Calculated properties

LAK on r²SCAN geometries predicts that an In atom (neighbours O at 2.00, 2.06, 2.12 and 2.12 Å; nearest metal Ga at 3.11 Å; 4.31 Å from the defect) at an O vacancy (charge +1; the missing O was bonded to 2 In and 2 Zn; nearest metals In at 2.2 Å, Zn at 2.4 Å, In at 2.5 Å, Zn at 2.6 Å and Ga at 3.7 Å) in underdense amorphous InGaZnO4 of density 5.24 g/cm³ (remark: not checked against measurements; a learned potential made the glass; the isotropic part lacks core polarization; this form is never the stable one in HSE06) has a ¹¹⁵In hyperfine tensor average (Axx + Ayy + Azz)/3 of 68.5 MHz, a principal ¹¹⁵In hyperfine coupling constant of least magnitude of 65.5 MHz, a principal ¹¹⁵In hyperfine coupling constant of intermediate magnitude of 65.7 MHz and a principal ¹¹⁵In hyperfine coupling constant of greatest magnitude of 74.2 MHz.